At the r²SCAN level, Mg4HfGe3O12 [P-1, No. 2] shows a calculated lowest direct bandgap of 4.109 eV.
At the OFR2 level, NiRhF6 [R-3, No. 148] shows a max. atomic spin moment m_s of 1.734 μ_B.
At the MACE-MPA-0 (machine-learned potential) level, InGaBP3 [P3m1, No. 156] shows a ΔE_f of -0.01 eV per atom.
At the rev-vdW-DF2 level, AgGaSTe [I2_12_12_1, No. 24] (remark: without LO-TO splitting) shows a highest phonon wavenumber at q = 0 (without LO–TO splitting) of 304 1/cm.
According to LDA, CsRbGeBr4 [I4mm, No. 107] (remark: doubtful: it includes the strain energy of another functional's geometry) has a ΔE_f of -1.53 eV per atom.
According to GGA-PBEsol, ordered Cs0.5Na0.5MgAs0.75P0.25 [I4mm, No. 107] (at 2 GPa) (remark: doubtful) has an ε(0) of 13.7.
At the HISS level, rhodium monoarsenide [P6_3/mmc, No. 194] (on the lattice of RhSb) shows a calculated band gap E_g of 0.00 eV. In the lab, unstrained RhAs (B31, Pnma) shows a band gap of 0 eV (a metal, no gap).
At the EAM (force field) level, MgZr2Ti [P4/mmm, No. 123] (remark: without LO-TO splitting) shows a highest phonon wavenumber at q = 0 (without LO–TO splitting) of 289 1/cm.